| Formula | Symmetry | Case | Functional | Remark | Result |
|---|---|---|---|---|---|
| B diffusion along the Σ5 (310)[001] symmetric tilt grain boundary in fcc Cu | - | - | PBEsol | the same calculation in r2SCAN missed its lab check | diffusion activation energy along [001], including any defect formation 1.09 eV; diffusion activation energy along [1$\bar{3}$0], including any defect formation 1.66 eV; minimum activation energy over directions, referenced to bulk diffusion 0.11 eV; activation energy of the triple product sδD_gb minus that of bulk diffusion (easiest direction) -1.61 eV |
| ordered Hf$_{0.5}$Zr$_{0.5}$O$_{2}$ | Pc | pair made of an Al atom occupying a Zr lattice site and a N atom occupying an O lattice site, polar orthorhombic phase, Hf and Zr in alternate (001) planes, charge -1, spin 1/2, on the O site with 1 Hf and 2 Zr at a mean 2.11 Å, about C1 symmetry, nucleus: O with 2 Zr at 2.02 to 2.20 Å and 1 Hf at 2.12 Å, 2.7 Å from the atom with the most spin | r2SCAN on HSE06 geometries | in a test radical the isotropic part was over 25% off the all-electron value | isotropic ¹⁷O hyperfine constant A$_{iso}$ -15.9 MHz; axial component of the ¹⁷O hyperfine tensor, (A∥ − A$_{iso}$)/2 -7.86 MHz |
| wurtzite GaN | P63mc | Mg on Ga's site next to Mn on Ga's site, charge -1, spin 2, about Cs symmetry, nucleus: Ga with 4 N at 1.95 to 1.96 Å, 3.17 Å from the atom with the most spin, mean of 2 alike | HSE06 | the isotropic part lacks core polarization | isotropic hyperfine parameter a(⁶⁹Ga) 8.76 MHz; axial hyperfine coupling constant b of ⁶⁹Ga (with A∥ = a + 2b) 0.66 MHz |
| adsorbate-free amorphous Al$_{2}$O$_{3}$ | - | one impact of a neutral 5 eV H atom, incidence: normal, impact parameters: 0.79 Å (O, 0.6 Å deep) and 0.88 Å (Al, 1.2 Å deep), slab temperature: 0 K, depth origin: topmost host atom, positive downward | r2SCAN molecular dynamics | one trajectory, not a mean; a learned potential made the glass | total kinetic energy of the slab atoms after 12.9 fs 0.82 eV; total kinetic energy of the slab atoms after 15.3 fs 0.62 eV; total kinetic energy of the slab atoms after 17.7 fs 0.40 eV; total kinetic energy of the slab atoms after 20 fs 0.31 eV; total kinetic energy of the slab atoms after 22.3 fs 0.35 eV; total kinetic energy of the slab atoms after 65.2 fs 0.78 eV |
| 4H-SiC | - | pair made of a Sc atom occupying a Si lattice site and a Sc atom occupying a Si lattice site, 4H polytype, charge -1, spin 1/2, on the quasi-cubic site of Si and the quasi-cubic site of Si, about C1 symmetry, nucleus: C with 4 Si at 1.87 to 1.90 Å, 2.92 Å from the atom with the most spin | r2SCAN on HSE06 geometries | in a test radical the isotropic part was over 25% off the all-electron value | carbon-13 contact hyperfine coupling 11.6 MHz; ¹³C anisotropic hyperfine parameter b (A∥ = a + 2b) 3.11 MHz |
| AlN(10$\bar{1}$0) with all top-layer Al and N atoms singly terminated by OH and H, respectively | - | etch step *NH + HBr(g) → Br (held as an anion, near the surface but with no covalent bond to it) + *NH-H (HBr splitting its H-Br bond), simulation box with 0.93 nm² in-plane area | r2SCAN+rVV10 | the surface is metastable, as it has a lower form | slab HOMO energy vs. vacuum before the reaction step -6.95 eV; slab conduction band minimum (CBM) including surface states, relative to vacuum, before reaction -1.85 eV |
| a-SiO$_{2}$ terminated by OH at an areal density of 4.1 nm⁻² | - | band of the symmetric Si-O stretch of O bonded to two Si (mixed with the skeletal bend at Si bonded to C, Cl and two O; the higher in wavenumber of 2 such; 3 modes per cell) at the reacting site after the step O-H* + O-Si(nPr)Cl2* → (O)2Si(nPr)Cl* + HCl (earlier: Si(nPr)Cl3 binds at O-H and loses Cl as HCl), computational cell 1.5 nm² in area | PBEsol | such values missed their lab check in r2SCAN+rVV10; one small patch, and a learned potential made the glass; the product may have lower forms; less sure, as it couples to atoms that were held | intensity-weighted mean harmonic frequency 776 1/cm |
| the reaction Al(CH3)3* → Al(CH3)2* + CH3* on Al-terminated γ-TiAl(110) precovered with 8.8 Cl per nm² | - | 1.37 nm² cell | rev-vdW-DF2 | this method missed its lab check on clean surfaces' barriers; the surface itself rearranges; the layer rearranges into a lower form than its reference; the layer has a lower arrangement that the search missed; counts from the reactant's rearranged layer; the search may have missed a lower arrangement of the layer; may include a further rebuilding of the surface; the layer is metastable | reverse barrier height, E$_{b}$,rev, from products at infinite separation on the surface 1.05 eV |
| gaseous AgC5F6HN2 in the saturated vapor over solid Ag3(C5HF6N2)3 (C5HF6N2 has SMILES FC(F)(F)c1cc(C(F)(F)F)[n-]n1) | - | disordered molecular crystal modeled as ordered, space group P$\bar{1}$, 2 formula units in the primitive cell | r2SCAN+rVV10//rev-vdW-DF2 | the same calculation in rev-vdW-DF2 missed its lab check on differences between like compounds; melting and decomposition are ignored; a very soft mode may overstate the entropy and pressure | mole fraction at T(P$_{vap}$ = 1 Torr) 1.1e-10 |
| a-In–Ga–Zn–O with cation ratio In:Ga:Zn = 2:1:3 | - | O atom (bonded to 3 In and 1 Zn; 3.36 Å from the defect) at an O vacancy (charge 0; the missing O was bonded to 2 In and 2 Zn; nearest metals In at 1.3 Å, Zn at 2.1 Å, In at 2.4 Å, Zn at 3.1 Å and Zn at 3.1 Å) | LAK on r2SCAN geometries | such values missed their lab check; a learned potential made the glass | ¹⁷O quadrupole coupling C_Q (eQV_zz/h) 2.18 MHz |
| H-saturated diamond(111) with a single H bonded to each surface C atom | - | ordered monolayer of the alkene C20H40 (C-H* + R-CH=CH2 → C-CH2CH2R*, R = octadecyl), grafting density 3.65 molecules/nm², 1 per simulation cell | optB88-vdW on rev-vdW-DF2 geometries | this kind of calculation missed its lab check; such changes were mostly too negative | ΔWF upon coating (vacuum-level offset, band bending not included) -0.37 eV |
| reaction Cu(cod)* → Cu* + cod* on Al/Cu-terminated θ-CuAl2(101) | - | cod: 1,5-cyclooctadiene | RPBE//rev-vdW-DF2 | the saddle has no imaginary mode on a rigid slab; an earlier saddle may be higher; the top lies below the separated reactants or products | forward barrier E$_{a}$,fwd, referenced to the adsorbed reactant -0.02 eV |
| thermal ALD of Ni2Al3 on Al-terminated Ni2Al3(10-11) from Ni(iPr-dad)2, then Al(N(CH3)2)3, then H2 | - | doses: 10 Pa for 2 s then 100 Pa for 10 s then 100 Pa for 10 s, with 5 s purges, iPr-dad: 1,4-diisopropyl-1,4-diazabutadiene | a mean-field microkinetic model on rev-vdW-DF2 (worse than guessing on published processes) | this model missed its lab check; the precursor already loosens a ligand as it lands; the model has no sink for the precursor's carbon, so any that stays limits growth; no growth of Ni2Al3, with solid AlN favoured; that may be false, as this functional puts deposition too far uphill | net number of Al atoms deposited per unit area per cycle at 100 °C 0.00 atoms/nm²; net number of Ni atoms deposited per unit area per cycle at 100 °C 0.00 atoms/nm² |
| Zn substituting for Al at the Σ5 (310)[001] symmetric tilt grain boundary in RhAl with the CsCl structure | - | one solute per 0.84 nm² of boundary area | r2SCAN | not checked against measurements | E$_{seg}$,min (from a substitutional site in bulk RhAl, negative if bound) -0.12 eV |
| amorphous In-Ga-O with In:Ga = 2:1 | - | O atom (bonded to 3 In and 1 Ga; 3.78 Å from the defect) at an O vacancy (charge +2; the missing O was bonded to 2 In and 1 Ga; nearest metals Ga at 2.0 Å, In at 2.3 Å, In at 2.5 Å, Ga at 2.7 Å and In at 3.0 Å) | HSE06 on r2SCAN geometries | such values missed their lab check; a learned potential made the glass | ¹⁷O quadrupole coupling C_Q (eQV_zz/h) -2.78 MHz |
| hydroxylated h-La$_{2}$O$_{3}$(0001) slab carrying 10.0 OH groups per nm² | - | band of the bend of OH bonded to Hf and two La (the 3rd highest in wavenumber of 4 such; one mode per cell) at the reacting site after the step O-HfCl3* + H2O → O-HfCl2(OH)* + HCl (earlier: HfCl4 binds at O-H and loses Cl as HCl), computational cell 1.2 nm² in area | r2SCAN+rVV10 | not checked against measurements; one of several forms of this termination; the product may have lower forms; less sure, as it couples to atoms that were held | surface-normal component of the infrared intensity per cell 23 km/mol |